When thoreaulite (Ta2SnO6) is calculated with r²SCAN, the D_calc is 8.20 g/cm^3, the energy above the lowest-energy combination of other phases is -28 meV per atom and the cohesive energy is 6.77 eV/atom.

We ran r²SCAN on thallium lanthanum thorium nitride (TlLaThN2) in I4mm (treated as non-magnetic) and found that its D_calc is 8.52 g/cm^3, its cohesive energy is 5.60 eV/atom and its electronic density of states at the Fermi level N(EF) is 0.236 per eV per atom.